Calculated properties

| compound | system | functional | remark | ⁷¹Ga quadrupole coupling constant (C_Q) [MHz] |
|---|---|---|---|---|
| amorphous InGaZnO4 of low density (4.75 g/cm³) | Ga atom (bonded to 4 O; 3.29 Å from the defect) at interstitial H (charge -1; as H on metal; nearest metals Ga at 1.6 Å, Zn at 2.4 Å, Ga at 3.3 Å, Zn at 3.4 Å and Zn at 3.5 Å) | LAK on r2SCAN geometries | such values missed their lab check; a learned potential made the glass; usually not the lowest form at this charge | -18.2 |